At the r²SCAN+rVV10 with HSE06 band edges level, a Mg-on-In antisite in AlInMgTe4 in #82 (remark: further charges may be stable) shows an unpaired-spin count for q = 0 of 1 and an unpaired-spin count for q = -1 of 0.00. According to r²SCAN+rVV10 with HSE06 band edges, a Mg-site vacancy in Zn2HgMgSe4 in #121 (remark: further charges may be stable) has an unpaired-spin count for q = +2 of 0.00, an unpaired-spin count for q = 0 of 0.00, an unpaired-spin count for q = -1 of 1 and an unpaired-spin count for q = -2 of 0.00. According to r²SCAN with HSE06 band edges, La on Ca's site in Ca2MgWO6 in P21/c (remark: further charges may be stable) has an unpaired-spin count for q = +1 of 0.00 and an unpaired-spin count for q = 0 of 1. According to r²SCAN with HSE06 band edges, the N self-interstitial in MgSnN2 (magnesium tin nitride) in #122 has an unpaired-spin count for q = +2 of 1, an unpaired-spin count for q = +1 of 2 and an unpaired-spin count for q = 0 of 1. According to r²SCAN with HSE06 band edges, Nb on Hf's site in RbLiHfS3 in Cmcm has an unpaired-spin count for q = +1 of 0.00, an unpaired-spin count for q = 0 of 1, an unpaired-spin count for q = -1 of 2 and an unpaired-spin count for q = -2 of 3. According to r²SCAN with HSE06 band edges, Al on the Si site in orthorhombic dicalcium silicide in #62 has an unpaired-spin count for q = 0 of 1 and an unpaired-spin count for q = -1 of 0.00. According to r²SCAN with HSE06 band edges, C on O's site in Ti3W(PO4)6 in R3 (site 9b at 0.18 0.72 0.83) (remark: further charges may be stable) has an unpaired-spin count for q = +4 of 0.00, an unpaired-spin count for q = +3 of 1, an unpaired-spin count for q = +2 of 0.00, an unpaired-spin count for q = +1 of 1, an unpaired-spin count for q = 0 of 2 and an unpaired-spin count for q = -1 of 1. According to r²SCAN+rVV10 with HSE06 band edges, Li on the Mg site in ZnMgSe2 in #160 (remark: further charges may be stable) has an unpaired-spin count for q = 0 of 1 and an unpaired-spin count for q = -1 of 0.00. At the r²SCAN with HSE06 band edges level, the P self-interstitial in c-boron phosphide shows an unpaired-spin count for q = +1 of 0.00, an unpaired-spin count for q = 0 of 1 and an unpaired-spin count for q = -1 of 0.00. At the r²SCAN with HSE06 band edges level, H at an interstitial site in W2CuYO8 in #2 shows an unpaired-spin count for q = +1 of 0.00, an unpaired-spin count for q = 0 of 1 and an unpaired-spin count for q = -1 of 0.00. According to r²SCAN with HSE06 band edges, K on the Ba site in CaBa2C6O6N6 in #148 (remark: further charges may be stable) has an unpaired-spin count for q = 0 of 1 and an unpaired-spin count for q = -1 of 0.00. According to r²SCAN+rVV10 with HSE06 band edges, Eu on the Ag site in MgAg2SiTe4 in #121 (remark: further charges may be stable) has an unpaired-spin count for q = +1 of 7 and an unpaired-spin count for q = 0 of 8.